Simulation summary

Task: estimate the r2SCAN+rVV10 result for Fm-3m Ag(111) on Fm-3m BaTe(100).
Answer: shortest nearest-neighbor distance across the interface 3.07 Å and potential step due to the interface dipole 1.42 eV

Q: What does r2SCAN+rVV10 give for cubic CdSe(100) deposited on cubic GaSb(100), lattice match 2?
A: The shortest nearest-neighbor distance across the interface is 2.56 Å and the potential step due to the interface dipole is 1.01 eV.